DFT results

Within r2SCAN, a neutral Zn interstitial in Cd4Zn4Se7Te [Pmm2] (32-atom cell, from the pure elements) is found to have an E_f of 2.5 eV.
Within r²SCAN+D4, a P-for-S substitution (site 5 of 5) in Cd6S5Se [P1] (1/10 substitution) (remark: doubtful: the moment doesn't fit the electron count, so bands are partly filled on this k-mesh) is found to have a net μ_spin per cell of 0.877 μ_B and a largest local magnetic moment (spin contribution) of 0.216 μ_B.
Rb2BaCd2Se3S [Cm] was studied in PBEsol (remark: doubtful: the cell and its end members may not have kept one structure), where its energy relative to the composition-weighted average of Rb2BaCd2Se4 and Rb2BaCd2S4 in their C2/m forms equals 7.576 meV atom⁻¹.
Within rVV10, a sheet of SnH2F2 [P21] (1 layer) is found to have a VBM depth below vacuum of 6.2 eV.
Within r2SCAN, the (010) surface of Ba2CaMoO6 [C2/m] (11.7 Å film) is found to have an EA of 2.7 eV.
Within HISS, the (100) surface of Rb2AgBiCl6 [I4/m] (d_slab = 14.6 Å) is found to have a calculated VBM–CBM gap of 3.7 eV.
A Ni-for-Ru substitution (next to 4 Al, 1 Pt, 5 Ru and 4 Ti) in TiRu2Pt2Al3 [P4mm] (1/8 substitution) was studied in HSEsol, where its electronic DOS in a window of about ±0.4 eV centered on the Fermi energy equals 0.209 states/eV per atom.
Within HSE06, the (010) surface of Mn3ReO6 [P21/c] (5.2 Å film) (remark: not the ground state) is found to have a magnetic moment of 1.4 Bohr magnetons per atom.